Computed values

Within GAM, LiIn₂GaI₄ (P2/m, monoclinic) is found to have a calculated direct gap Eg,dir of 1.709 eV.
Within vdW-DF3-opt2, CH₃Cl (Cmc2₁, orthorhombic) (pressure: 6 GPa) is found to have a calculated direct gap Eg,dir of 5.567 eV.
Within hybrid DFT (HSE06), Ca₂TiSnPN₃ (Pm, monoclinic) (ε_biax = -2.4% in the (001) plane) is found to have a calculated direct gap Eg,dir of 0.776 eV, an E_strained − E_unstrained of 12.71 meV per atom and a mean in-plane stress (negative in compression) of -5.756 GPa.
GaAl₃P₂Sb₂ (Cm, monoclinic) was studied in hybrid DFT (HSE06), where its calculated direct gap Eg,dir equals 1.083 eV.